Calculated properties

When an intermediate of the gas-phase oxidative addition Rh(EtCp) + SiH2Cl2 → RhH(SiHCl2)(EtCp) (triplet, with both the old and the new bonds) is calculated with ωB97M-V//ωB97X-D3(BJ) (remark: not checked against measurements), the enthalpy at 298 K relative to the separated reactants is -123.6 kJ/mol.
We ran PBE0-D3(BJ)//ωB97X-D3(BJ) (ωB97X-V for some structures) on the reactant complex of the gas-phase reaction Ru(cymene) + Si(OH)3(Si(OH)3) → Ru(Si(OH)3)2(cymene) (triplet; second reactant: a molecular model of an oxygen vacancy, which is an Si-Si bond; surface modeled: silica; cymene: p-cymene) (remark: not checked against measurements) and found that its enthalpy at 298 K relative to the separated reactants is -91.0 kJ/mol.
When the reactant complex for gas-phase abstraction from AlH(CH₃)₂ by atomic fluorine to give Al(CH₃)₂ and HF (2S+1 = 2) is calculated with PBE0-D3(BJ)//ωB97X-D3(BJ) (remark: not checked against measurements), the enthalpy at 298 K relative to the separated reactants is -343.2 kJ/mol.
We ran PBE0-D3(BJ)//ωB97X-D3(BJ) on the entrance-channel complex of gas-phase protonolysis, WOCl₄ + CH₃C(O)OH → WO(CH₃C(O)O)Cl₃ + HCl (S = 0) (remark: not checked against measurements) and found that its enthalpy at 298 K relative to the separated reactants is -75.1 kJ/mol.
When the reactant complex of the gas-phase oxidative addition Cu(hfac) + HI → CuH(hfac)I (singlet; hfac: hexafluoroacetylacetonate) is calculated with PBE0-D3(BJ)//ωB97X-D3(BJ) (remark: not checked against measurements), the enthalpy at 298 K relative to the separated reactants is -83.4 kJ/mol.
We ran r2SCAN-D4//ωB97X-D3(BJ) on the product complex of the gas-phase silylation Cu(iPr-amd) + Si2Cl6 → Cu(SiCl3) + SiCl3N(C(CH3)(NCH(CH3)2))(CH(CH3)2) (singlet; iPr-amd: N,N'-diisopropylacetamidinate) (remark: not checked against measurements) and found that its enthalpy at 298 K relative to the separated reactants is -237.0 kJ/mol.